Computed values

Calculations on an isolated system of one neutral strontium atom and one neutral thallium atom (lowest electronic state found, head-on collision, by centre-of-mass energy) with scalar-relativistic Hartree-Fock (remark: not checked against measurements; lacks spin-orbit coupling, which matters here) yield a r_min(E = 1 eV) of 2.624 Å, a r_min(E = 3 eV) of 2.316 Å, a r_min(E = 10 eV) of 1.944 Å, a r_min(E = 30 eV) of 1.599 Å and a r_min(E = 100 eV) of 1.254 Å. With scalar-relativistic CCSD(T), we obtain for an isolated system of one neutral carbon atom and one neutral nickel atom (lowest electronic state found, head-on collision, by centre-of-mass energy) (remark: not checked against measurements) a r_min(E = 1000 eV) of 0.3419 Å and a r_min(E = 3000 eV) of 0.2119 Å. With scalar-relativistic LDA, we obtain for an isolated system of one neutral carbon atom and one neutral ruthenium atom (lowest electronic state found, head-on collision, by centre-of-mass energy) (remark: not checked against measurements) a r_min(E = 1000 eV) of 0.4021 Å and a r_min(E = 3000 eV) of 0.2595 Å. With scalar-relativistic ωB97M-V, we obtain for an isolated system of one neutral titanium atom and one neutral rubidium atom (lowest electronic state found, head-on collision, by centre-of-mass energy) (remark: not checked against measurements) a r_min(E = 1000 eV) of 0.560 Å and a r_min(E = 3000 eV) of 0.3867 Å. With scalar-relativistic MP2, we obtain for an isolated system of one neutral argon atom and one neutral osmium atom (lowest electronic state found, head-on collision, by centre-of-mass energy) (remark: not checked against measurements) a r_min(E = 300 eV) of 0.839 Å and a r_min(E = 1000 eV) of 0.605 Å. With scalar-relativistic MP2, we obtain for an isolated system of one neutral beryllium atom and one neutral mercury atom (lowest electronic state found, head-on collision, by centre-of-mass energy) (remark: not checked against measurements) a r_min(E = 1000 eV) of 0.4007 Å and a r_min(E = 3000 eV) of 0.2561 Å. With scalar-relativistic LDA, we obtain for an isolated system of one neutral ruthenium atom and one neutral osmium atom (lowest electronic state found, head-on collision, by centre-of-mass energy) (remark: not checked against measurements) a r_min(E = 300 eV) of 0.948 Å, a r_min(E = 1000 eV) of 0.724 Å and a r_min(E = 3000 eV) of 0.532 Å. Calculations on an isolated system of one neutral beryllium atom and one neutral lead atom (lowest electronic state found, head-on collision, by centre-of-mass energy) with scalar-relativistic MP2 (remark: not checked against measurements) yield a r_min(E = 300 eV) of 0.623 Å and a r_min(E = 1000 eV) of 0.4068 Å. With scalar-relativistic Hartree-Fock, we obtain for an isolated system of one neutral beryllium atom and one neutral lanthanum atom (lowest electronic state found, head-on collision, by centre-of-mass energy) (remark: not checked against measurements) a r_min(E = 1 eV) of 2.104 Å, a r_min(E = 3 eV) of 1.828 Å, a r_min(E = 10 eV) of 1.473 Å, a r_min(E = 30 eV) of 1.171 Å, a r_min(E = 100 eV) of 0.853 Å and a r_min(E = 300 eV) of 0.603 Å. Calculations on an isolated pair of neutral Rh and Os atoms (lowest electronic state found, head-on collision, by centre-of-mass energy) with scalar-relativistic ωB97M-V (remark: not checked against measurements; lacks spin-orbit coupling, which matters here) yield a r_min(E = 1 eV) of 1.806 Å, a r_min(E = 3 eV) of 1.723 Å, a r_min(E = 10 eV) of 1.567 Å, a r_min(E = 30 eV) of 1.391 Å and a r_min(E = 100 eV) of 1.170 Å. With scalar-relativistic Hartree-Fock, we obtain for an isolated pair of neutral O and Pb atoms (lowest electronic state found, head-on collision, by centre-of-mass energy) (remark: not checked against measurements; lacks spin-orbit coupling, which matters here) a r_min(E = 1 eV) of 1.620 Å, a r_min(E = 3 eV) of 1.538 Å, a r_min(E = 10 eV) of 1.394 Å, a r_min(E = 30 eV) of 1.210 Å and a r_min(E = 100 eV) of 0.958 Å. With scalar-relativistic ωB97M-V, we obtain for an isolated system of one neutral yttrium atom and one neutral silver atom (lowest electronic state found, head-on collision, by centre-of-mass energy) (remark: not checked against measurements) a r_min(E = 1 eV) of 2.109 Å, a r_min(E = 3 eV) of 1.957 Å, a r_min(E = 10 eV) of 1.701 Å, a r_min(E = 30 eV) of 1.438 Å, a r_min(E = 100 eV) of 1.154 Å and a r_min(E = 300 eV) of 0.918 Å. Calculations on an isolated system of one neutral carbon atom and one neutral lead atom (lowest electronic state found, head-on collision, by centre-of-mass energy) with scalar-relativistic MP2 (remark: not checked against measurements; lacks spin-orbit coupling, which matters here) yield a r_min(E = 1 eV) of 1.551 Å, a r_min(E = 3 eV) of 1.480 Å, a r_min(E = 10 eV) of 1.333 Å, a r_min(E = 30 eV) of 1.141 Å and a r_min(E = 100 eV) of 0.894 Å. Calculations on an isolated system of one neutral cobalt atom and one neutral cadmium atom (lowest electronic state found, head-on collision, by centre-of-mass energy) with scalar-relativistic r²SCAN (remark: not checked against measurements; r2SCAN's free Co atom has a configuration that isn't the lowest in CCSD(T)) yield a r_min(E = 1 eV) of 1.988 Å, a r_min(E = 3 eV) of 1.840 Å, a r_min(E = 10 eV) of 1.611 Å, a r_min(E = 30 eV) of 1.365 Å and a r_min(E = 100 eV) of 1.085 Å. With scalar-relativistic MP2, we obtain for an isolated system of one neutral rhodium atom and one neutral lanthanum atom (lowest electronic state found, head-on collision, by centre-of-mass energy) (remark: not checked against measurements) a r_min(E = 30 eV) of 1.397 Å, a r_min(E = 100 eV) of 1.183 Å and a r_min(E = 300 eV) of 0.967 Å. With scalar-relativistic r²SCAN, we obtain for an isolated system of one neutral barium atom and one neutral hafnium atom (lowest electronic state found, head-on collision, by centre-of-mass energy) (remark: not checked against measurements; lacks spin-orbit coupling, which matters here) a r_min(E = 1 eV) of 2.217 Å, a r_min(E = 3 eV) of 2.076 Å, a r_min(E = 10 eV) of 1.835 Å, a r_min(E = 30 eV) of 1.572 Å, a r_min(E = 100 eV) of 1.271 Å and a r_min(E = 300 eV) of 1.005 Å. Calculations on an isolated system of one neutral gallium atom and one neutral ruthenium atom (lowest electronic state found, head-on collision, by centre-of-mass energy) with scalar-relativistic Hartree-Fock (remark: not checked against measurements) yield a r_min(E = 1 eV) of 2.081 Å, a r_min(E = 3 eV) of 1.878 Å, a r_min(E = 10 eV) of 1.623 Å, a r_min(E = 30 eV) of 1.372 Å, a r_min(E = 100 eV) of 1.089 Å and a r_min(E = 300 eV) of 0.843 Å. With scalar-relativistic r²SCAN, we obtain for an isolated system of one neutral vanadium atom and one neutral iron atom (lowest electronic state found, head-on collision, by centre-of-mass energy) (remark: not checked against measurements; r2SCAN's free V atom has a configuration that isn't the lowest in CCSD(T)) a r_min(E = 1 eV) of 1.400 Å, a r_min(E = 3 eV) of 1.340 Å, a r_min(E = 10 eV) of 1.226 Å, a r_min(E = 30 eV) of 1.078 Å and a r_min(E = 100 eV) of 0.875 Å. Calculations on an isolated system of one neutral lithium atom and one neutral sulfur atom (lowest electronic state found, head-on collision, by centre-of-mass energy) with scalar-relativistic PBE0 (remark: not checked against measurements) yield a r_min(E = 1 eV) of 1.434 Å, a r_min(E = 3 eV) of 1.334 Å, a r_min(E = 10 eV) of 1.128 Å, a r_min(E = 30 eV) of 0.848 Å, a r_min(E = 100 eV) of 0.585 Å and a r_min(E = 300 eV) of 0.3982 Å. Calculations on an isolated system of one neutral carbon atom and one neutral gold atom (lowest electronic state found, head-on collision, by centre-of-mass energy) with scalar-relativistic PBE0 (remark: not checked against measurements) yield a r_min(E = 1000 eV) of 0.4525 Å and a r_min(E = 3000 eV) of 0.3008 Å. Calculations on an isolated system of one neutral vanadium atom and one neutral hafnium atom (lowest electronic state found, head-on collision, by centre-of-mass energy) with scalar-relativistic MP2 (remark: not checked against measurements; lacks spin-orbit coupling, which matters here; less sure, as one determinant describes the pair poorly; far from CCSD(T), as second order isn't enough) yield a r_min(E = 1 eV) of 1.531 Å and a r_min(E = 3 eV) of 1.503 Å. With scalar-relativistic CCSD(T), we obtain for an isolated system of one neutral hydrogen atom and one neutral chlorine atom (lowest electronic state found, head-on collision, by centre-of-mass energy) (remark: not checked against measurements) a r_min(E = 1000 eV) of 0.1215 Å and a r_min(E = 3000 eV) of 0.0567 Å. Calculations on an isolated system of one neutral aluminum atom and one neutral rubidium atom (lowest electronic state found, head-on collision, by centre-of-mass energy) with scalar-relativistic Hartree-Fock (remark: not checked against measurements) yield a r_min(E = 1 eV) of 2.531 Å, a r_min(E = 3 eV) of 2.154 Å, a r_min(E = 10 eV) of 1.716 Å, a r_min(E = 30 eV) of 1.371 Å, a r_min(E = 100 eV) of 1.021 Å and a r_min(E = 300 eV) of 0.731 Å. Calculations on an isolated system of one neutral neon atom and one neutral titanium atom (lowest electronic state found, head-on collision, by centre-of-mass energy) with scalar-relativistic PBE0 (remark: not checked against measurements) yield a r_min(E = 1000 eV) of 0.3973 Å and a r_min(E = 3000 eV) of 0.2441 Å.